| formula | space group | system | functional | remark | defect bond length d_F-Si from a single-k-point calculation in the 64-site supercell [Å] |
|---|---|---|---|---|---|
| diamond cubic Si | Fd-3m, cubic | defect pair of interstitial F and a substitutional Pt impurity, charge +1, Cs but nearly C3v symmetry | HSE06 at r²SCAN's lattice | further local modes may be missing | 1.621 |